Relaxed structures from a DFT study of the aqueous cleavage of the Si-N bond of Si(CH3)(NH2)2-NHSiH3 (a cluster model of SiCN) by HF with H3PO4; 3 further explicit waters, its parts already together

They can include metastable forms and fragments. Learned potentials proposed many of the starting structures.

The reactants' complex (1 C, 1 F, 21 H, 3 N, 7 O, 1 P and 2 Si atoms, singlet), relaxed in B3LYP-D4 in a continuum of water:
36
pbc="F F F"
C 2.405 -1.689 1.252
Si 0.819 -0.888 0.822
N 0.491 -1.132 -0.947
N 1.004 0.914 0.868
N -0.536 -1.314 1.727
Si -0.75 -2.465 3.015
F 1.672 0.613 -2.494
O -1.101 2.101 -0.31
P -1.172 2.672 -1.719
O 0.287 2.705 -2.354
O -2.012 1.654 -2.632
O -1.76 4.037 -1.876
O -2.796 0.366 0.784
O 3.313 1.524 -0.677
O -2.246 -0.795 -1.569
H 2.329 -2.783 1.152
H 3.195 -1.329 0.574
H 2.695 -1.449 2.287
H 0.771 -2.076 -1.245
H -0.527 -1.051 -1.184
H 1.042 1.262 1.834
H 0.192 1.421 0.39
H -1.395 -0.79 1.489
H -1.756 -3.491 2.642
H -1.219 -1.787 4.249
H 0.555 -3.116 3.266
H -2.261 1.123 0.419
H 1.884 1.236 0.392
H 0.801 1.828 -2.395
H 3.465 2.47 -0.82
H -3.642 0.738 1.075
H -2.821 -1.468 -1.963
H 2.795 1.219 -1.468
H -2.65 -0.535 -0.702
H -2.077 0.721 -2.286
H 1.004 -0.445 -1.593

The products' complex (1 C, 1 F, 21 H, 3 N, 7 O, 1 P and 2 Si atoms, singlet), relaxed in B3LYP-D4 in a continuum of water:
36
pbc="F F F"
C 3.132 -0.975 0.102
Si 1.865 0.388 0.166
N 2.044 0.638 2.114
N 1.672 0.408 -1.792
N -1.458 -1.954 1.698
Si -0.199 -3.014 1.101
F 2.416 1.934 0.022
O -4.129 0.176 -1.901
P -3.048 -0.055 -0.895
O -3.139 0.99 0.321
O -1.621 -0.036 -1.426
O -3.338 -1.436 -0.16
O 0.265 0.151 0.417
O -0.587 2.245 -2.331
O -1.619 3.163 0.035
H 3.338 -1.428 1.082
H 4.079 -0.564 -0.289
H 2.813 -1.772 -0.587
H 1.752 -0.199 2.629
H 3.007 0.841 2.403
H 1.034 1.153 -2.117
H 1.301 -0.475 -2.159
H -1.916 -2.267 2.556
H -0.678 -4.402 1.309
H 0.008 -2.774 -0.344
H 1.099 -2.841 1.802
H -2.645 -1.676 0.552
H -0.4 0.057 -0.323
H -0.932 2.547 -3.184
H -1.141 -0.99 1.831
H 1.463 1.41 2.457
H -2.589 1.82 0.206
H -1.066 1.395 -2.124
H -1.222 3.003 -0.857
H 2.573 0.561 -2.257
H -2.137 3.977 -0.057

An intermediate (1 C, 1 F, 21 H, 3 N, 7 O, 1 P and 2 Si atoms, singlet), relaxed in B3LYP-D4 in a continuum of water:
36
pbc="F F F"
C -0.066 2.259 1.681
Si 0.12 0.697 0.598
N 1.523 1.47 -0.514
N -1.239 1.313 -0.682
N -1.29 -0.248 1.624
Si -0.746 -1.471 2.83
F 1.354 0.029 1.63
O 1.474 -2.716 -1.249
P 0.538 -1.487 -1.683
O -0.707 -2.078 -2.292
O 0.193 -0.789 -0.329
O 1.326 -0.536 -2.565
O -2.763 -1.257 -0.725
O 3.097 -1.857 0.699
O -0.12 1.575 -3.433
H 0.526 3.109 1.304
H 0.27 2.059 2.711
H -1.113 2.599 1.741
H 2.391 1.552 0.022
H 1.719 0.881 -1.342
H -1.698 2.179 -0.388
H -0.872 1.482 -1.636
H -1.886 0.444 2.094
H 0.106 -2.464 2.155
H -0.056 -0.768 3.927
H -1.97 -2.127 3.348
H 1.302 2.411 -0.852
H 2.509 -1.16 1.064
H -1.978 0.603 -0.799
H 0.412 0.763 -3.226
H -3.624 -1.574 -1.031
H 2.156 -2.446 -0.569
H 3.88 -1.384 0.378
H -2.085 -1.636 -1.345
H -1.909 -0.715 0.938
H -0.775 1.289 -4.087

An intermediate (1 C, 1 F, 21 H, 3 N, 7 O, 1 P and 2 Si atoms, singlet), relaxed in B3LYP-D4 in a continuum of water:
36
pbc="F F F"
C -3.021 0.117 -0.232
Si -1.342 -0.075 0.658
N -0.666 -1.38 -0.647
N -2.009 -1.568 1.774
N -0.553 1.382 -0.442
Si -0.23 2.956 0.367
F -1.752 1.023 1.912
O 4.156 0.54 -1.451
P 2.95 -0.105 -0.858
O 1.66 -0.069 -1.662
O 2.648 0.567 0.568
O 3.314 -1.63 -0.523
O 0.254 -0.276 1.424
O 1.601 -2.648 1.258
O 1.23 1.869 -3.532
H -3.421 1.13 -0.064
H -2.939 -0.021 -1.323
H -3.783 -0.594 0.126
H -1.33 -1.546 -1.409
H -0.457 -2.297 -0.242
H -2.723 -1.222 2.423
H -1.281 -2.008 2.345
H 0.322 1.022 -0.872
H -1.531 3.602 0.629
H 0.54 2.721 1.6
H 0.562 3.776 -0.578
H 2.681 -2.068 0.119
H 1.759 0.284 0.93
H 2.054 -2.875 2.085
H -1.174 1.549 -1.242
H 0.219 -1.052 -1.083
H 0.25 0.065 2.33
H 1.098 -1.817 1.452
H 1.933 1.804 -4.195
H -2.455 -2.316 1.233
H 1.438 1.159 -2.876

An intermediate (1 C, 1 F, 21 H, 3 N, 7 O, 1 P and 2 Si atoms, singlet), relaxed in B3LYP-D4 in a continuum of water:
36
pbc="F F F"
C -2.805 0.714 -0.278
Si -1.284 -0.033 0.583
N -0.623 -0.688 -1.144
N -2.164 -1.747 0.943
N -0.169 1.562 0.385
Si -0.4 2.89 1.582
F -1.71 0.452 2.154
O 2.203 -1.685 -1.133
P 2.889 -0.377 -0.765
O 2.326 0.216 0.545
O 2.918 0.654 -1.879
O 4.429 -0.822 -0.448
O 0.219 -0.836 1.354
O 0.943 -3.225 0.609
O 0.498 1.658 -2.51
H -3.529 1.112 0.45
H -2.533 1.537 -0.959
H -3.33 -0.04 -0.889
H -1.318 -1.272 -1.617
H 0.262 -1.223 -1.128
H -3.178 -1.613 1.01
H -1.871 -2.149 1.84
H 0.839 1.292 0.39
H 0.392 4.038 1.081
H -1.829 3.246 1.634
H 0.13 2.438 2.88
H 5.002 -0.068 -0.23
H 0.381 -1.818 1.186
H 1.54 -3.673 1.227
H -0.303 1.933 -0.567
H -0.435 0.105 -1.782
H 1.146 -0.416 1.084
H 1.532 -2.743 -0.044
H 0.433 1.751 -3.471
H -2.018 -2.479 0.239
H 1.416 1.309 -2.332

An intermediate (1 C, 1 F, 21 H, 3 N, 7 O, 1 P and 2 Si atoms, singlet), relaxed in B3LYP-D4 in a continuum of water:
36
pbc="F F F"
C 2.968 -1.97 0.593
Si 1.498 -0.865 0.337
N 0.104 -1.154 1.534
N 0.588 -2.203 -0.827
N 1.351 0.315 -0.938
Si 2.311 1.783 -1.014
F 2.003 0.405 1.418
O -2.06 0.371 1.098
P -2.228 1.548 0.172
O -1.256 1.362 -1.103
O -1.71 2.874 0.895
O -3.594 1.814 -0.383
O -4.578 -0.604 -1.305
O 0.355 2.381 2.506
O -1.951 -1.266 -2.107
H 3.802 -1.438 1.072
H 2.686 -2.82 1.238
H 3.315 -2.387 -0.365
H 1.157 -0.06 -1.868
H 0.393 -0.92 2.49
H 1.137 -2.372 -1.677
H -0.361 -1.934 -1.15
H -0.34 1.026 -0.902
H 2.244 2.243 -2.423
H 3.731 1.555 -0.652
H 1.754 2.838 -0.14
H -2.888 -1.216 -1.811
H -0.741 -0.534 1.329
H -0.247 -2.117 1.562
H -0.919 2.713 1.49
H -4.297 0.28 -0.957
H -4.946 -1.066 -0.537
H 0.967 1.72 2.124
H 0.9 3.168 2.658
H -1.647 -0.348 -1.978
H 0.496 -3.121 -0.376

An intermediate (1 C, 1 F, 21 H, 3 N, 7 O, 1 P and 2 Si atoms, singlet), relaxed in B3LYP-D4 in a continuum of water:
36
pbc="F F F"
C -2.124 2.558 1.042
Si -1.224 0.946 0.878
N 0.425 1.881 0.294
N -0.196 0.265 2.252
N -1.208 0.001 -0.676
Si -2.802 -0.276 -1.492
F -2.494 -0.055 1.414
O 1.957 -2.965 -0.76
P 0.978 -2.71 0.37
O 0.907 -4.065 1.285
O -0.447 -2.429 -0.113
O 1.454 -1.654 1.375
O 0.635 0.847 -2.643
O 2.763 -0.719 -2.038
O 2.916 0.381 0.502
H -3.194 2.418 1.246
H -1.683 3.138 1.871
H -2.007 3.162 0.128
H 0.61 2.685 0.904
H 0.328 2.269 -0.651
H 0.437 0.947 2.687
H 0.657 -4.85 0.771
H -0.526 0.353 -1.391
H -3.412 -1.491 -0.925
H -2.487 -0.454 -2.924
H -3.647 0.916 -1.28
H 1.304 1.327 0.294
H 0.306 0.62 -3.525
H -0.779 -0.122 3.002
H 0.436 -0.541 1.911
H 1.409 0.241 -2.487
H 3.023 -0.22 -1.234
H 2.443 -1.579 -1.652
H -0.842 -1.013 -0.435
H 3.622 0.613 1.121
H 2.464 -0.427 0.877
